Q: What does ωB97X-D3(BJ) give for the gas-phase oxidative addition Pt(CH3)2(cod) + HCl → PtH(CH3)2(cod)Cl (cod: 1,5-cyclooctadiene) (remark: a species has a lower, rearranged form; the path may end in a higher isomer of the product)?
A: The Hirshfeld atomic charge q(Pt) in the product is 0.47 e.

Q: What does ωB97X-D3(BJ) give for gas-phase CH3CH2I activation by PtCl2(CO)2 through oxidative addition to yield Pt(C2H5)Cl2I(CO)2?
A: The Hirshfeld atomic charge q(Pt) in the product is 0.45 e.

Task: estimate the ωB97X-D3(BJ) result for gas-phase H2O activation by PtCl2(CO)2 through oxidative addition to yield PtH(OH)Cl2(CO)2.
Answer: Hirshfeld atomic charge q(Pt) in the product 0.49 e

Q: What does ωB97X-D3(BJ) give for gas-phase CH4 activation by PtCl2(CO) through oxidative addition to yield PtH(CH3)Cl2(CO) (remark: a species has a lower, rearranged form)?
A: The Hirshfeld atomic charge q(Pt) in the product is 0.46 e.